Computed values

compound; space group; case; theory; result
Ir3 Ru3 W2; Pm; neutral vacant W site (site 1 of 2), 32-atom simulation cell; DFT (r2SCAN); mean density of states in a window of roughly ±0.4 eV centred on E_F 0.732 states/eV per atom
As4 Ga5 In3 N4; P3m1; -; SevenNet-0 (machine-learned potential); E_form 0.0 eV per atom